Simulation summary

Q: What does r2SCAN with HSE06 band edges give for the point defect v_Na in alpha-sodium antimony disulfide?
A: The (0/−) acceptor level above the valence band is 0.02 eV and the (0/−) acceptor level below the conduction band is 1.56 eV.

Q: What does HSE give for interstitial H in InSiSe3 [P-31m]?
A: The (+/−) transition level above the valence band is 1.44 eV and the (+/−) transition level below the conduction band is 0.20 eV.

Task: estimate the r²SCAN result for the (31-1) Gd2Mo2C3 surface [C2/m] (top layer Mo, then Gd2C3).
Answer: local moment on the gadolinium atoms nearest the surface 7.00 μB

Q: What does r2SCAN with HSE06 band edges give for the point defect v_La in double perovskite La2MgPtO6 (remark: further charges may be stable)?
A: The PL band width W(300 K) for electron capture by the -2 state is 0.57 eV.

Q: What does r2SCAN+rVV10 give for the (101) surface of Pb(AsF6)F [P-1] (ending in F over Pb and F, from the bulk band edges)?
A: The VBM depth below vacuum is 8.3 eV.

Q: What does r²SCAN give for the point defect v_Y^0 in YFe2Si2 [I4/mmm] (under yttrium-rich conditions)?
A: The ΔEf is 4.7 eV.

Q: What does HSE give for N on O's site next to a vacancy of O in rhombohedral LaAlO3 [R-3c] (remark: N_O–v_O(+5) may not be converged)?
A: The complex binding energy (positive = bound) for N_O^3+ + v_O^2+ → (N_O-v_O)^5+ is -0.48 eV.

Q: What does r2SCAN with HSE06 band edges give for Dy on Sr's site in SrSc2O4 [Pnma] (remark: further charges may be stable)?
A: The number of unpaired non-4f electrons (q = +1) is 0.00 and the number of unpaired non-4f electrons (q = 0) is 1.

Q: What does r2SCAN+rVV10 give for PdVSe4 [C2/m]?
A: The nearest-neighbour V–Se distance is 2.50 Å and the nearest-neighbour Pd–Se distance is 2.52 Å.

Q: What does HSE give for the point defect F_Se in γ-Sr2GeSe4 (4b site (0.25, 0.08, 0.81))?
A: The (+/−) transition level above the valence band is 1.79 eV and the (+/−) transition level below the conduction band is 0.91 eV.

Task: estimate the r2SCAN with HSE06 band edges result for the point defect S_Hg in ordered Mg0.75Hg0.25S [P-43m] (at the defect's most favorable μ limit).
Answer: midgap formation energy 2.23 eV

Q: What does r²SCAN give for Ti(CO3)2 [P21/c]?
A: The calculated band gap is 2.3 eV.

Q: What does r2SCAN+U give for the (100) surface of HfVF6 [C2/m] (ending in half a plane of F over 2 F and HfV)?
A: The E_CBM − ESS (lowest unoccupied surface state) is 0.60 eV and the half the trace of the surface stress tensor (tensile positive) is 0.2 N/m.

Task: estimate the r²SCAN result for the (110) Ba3Zn6Si4TeO20 surface [C2/m] (top layer O, then Zn (out of ZnO) and O, from the bulk band edges).
Answer: VBM depth below vacuum 6.6 eV

Q: What does r2SCAN+U give for a substitutionally disordered alloy of Ni0.75Mg0.25WO4 [P2/c]?
A: The average magnitude of the local Ni spin moment (atomic spheres) is 1.71 μB.

Q: What does r²SCAN give for the (021) surface of Mg2PdF8 [C2/m] (ending in F over MgF2)?
A: The specific surface energy is 0.5 J m⁻².

Q: What does r²SCAN give for the (Si_Hf + H_i) complex in ordered Hf0.5Zr0.5O2 [Pc] (long-range-ordered alloy)?
A: The complex binding energy (positive = bound) for Si_Hf^0 + H_i^+ → (Si_Hf-H_i)^+ is 0.73 eV and the complex binding energy (positive = bound) for Si_Hf^0 + H_i^- → (Si_Hf-H_i)^- is 1.50 eV.

Task: estimate the r²SCAN result for the (100) Ba2Ti3O8 surface [C2/m] (top layer Ba, then O, from the bulk band edges).
Answer: conduction band minimum below the vacuum level -0.4 eV

Task: estimate the r2SCAN+rVV10 result for Ag2NpI6 [R3].
Answer: magnitude of the Np spin magnetic moment with spin-orbit coupling 3.02 μB

Q: What does r2SCAN with HSE06 band edges give for the point defect Te_Sb in AuSbO3 [C2/m] (μi fixed by the host's decomposition phases) (remark: further charges may be stable; The perfect crystal gains by a distortion that a defect or a carrier set off in another calculation, so it is probably unstable at 0 K, and these numbers are for the undistorted form)?
A: The defect formation energy at the valence band maximum (q = -1) is 1.73 eV.

Q: What does r2SCAN+rVV10 with HSE06 band edges give for Br on Se's site in Ca2SiSe4 [Pnma] (site 4c at 0.41 0.25 0.25, in the growth that favours it most)?
A: The defect formation energy at the valence band maximum (q = +1) is -0.64 eV, the defect formation energy at the valence band maximum (q = 0) is 1.62 eV and the defect formation energy at the valence band maximum (q = -1) is 4.34 eV.

Q: What does r2SCAN+U give for the point defect Va_O^0 in BaV6O11 [Cmcm] (8f (0, 0.33, 0.08), under oxygen-rich growth conditions)?
A: The ΔM_tot is 2 μB.

Task: estimate the r2SCAN+rVV10 result for a self-localized electron in AgAl3As2Te2 [P-4m2] (remark: no self-trapped carrier was found).
Answer: polaron binding energy 0.00 eV

Q: What does r²SCAN give for the (001) UMn2Si2 surface [I4/mmm] (top layer a half-occupied layer of U, then Si)?
A: The specific surface energy is 2.0 J m⁻².

Task: estimate the r²SCAN result for the (0001) ordered Hf0.5Zr0.5Sb0.5P0.5 surface [P6_3mc] (top layer a half-occupied layer of Sb, then Hf).
Answer: workfunction 5.2 eV

Task: estimate the HSE result for the (001) K2Y4Cu4Se9 surface [C2/m] (top layer Cu, then Se, from the bulk band edges).
Answer: VBM depth below vacuum 5.3 eV

Task: estimate the r2SCAN+rVV10 result for a random alloy of Ge0.233Y0.767Te [Imm2] (remark: The cell didn't keep the structure that is given, since its atoms moved up to 2.2 Å from their sites and it was strained by 7%, so its values are those of a distorted form).
Answer: volume 31 A^3/atom

Task: estimate the HSE result for the (010) olivine-type LiScSiO4 surface (top layer a half-occupied layer of Li, then O, from the bulk band edges).
Answer: VBM depth below vacuum 8.0 eV

Task: estimate the r2SCAN with HSE06 band edges result for substitutional vanadium on the Ti site in rutile titanium dioxide [P4_2/mnm].
Answer: number of unpaired spins in charge state +1 0.00, number of unpaired spins in charge state 0 1, number of unpaired spins in charge state -1 2 and number of unpaired spins in charge state -2 3

Q: What does HSE give for the (Sr_Hf + Y_Hf) complex in monoclinic hafnium oxide (remark: the host may rearrange around Sr_Hf–Y_Hf(0); the host may rearrange around Sr_Hf(+1))?
A: The complex binding energy (positive = bound) for Sr_Hf^+ + Y_Hf^- → (Sr_Hf-Y_Hf)^0 is 0.52 eV.

Q: What does r2SCAN with HSE06 band edges give for a Nd dopant on a Pd site in palladium selenate [C2/c, no. 15] (remark: 4f levels left out)?
A: The (+/−) transition level above the valence band is 1.84 eV and the (+/−) transition level below the conduction band is 1.46 eV.

Task: estimate the HSE result for C on Sn's site in rutile SnO2 [P42/mnm].
Answer: (+/0) donor level above the valence band 1.18 eV and (+/0) donor level below the conduction band 1.66 eV